Calculated properties

## Zr4Fe2Pt2Sb3As (C2)
DFT-PBEsol results
energy of mixing from Zr2FePtSb2 and Zr2FePtAs2 in the I-42d structure: 14.28 meV/atom